First-principles data

TiVB2 (space group Pm) was studied in RPA@r²SCAN, where its excess enthalpy over a mechanical mixture of Cmcm VB and Cmcm TiB equals 1.597 meV/atom.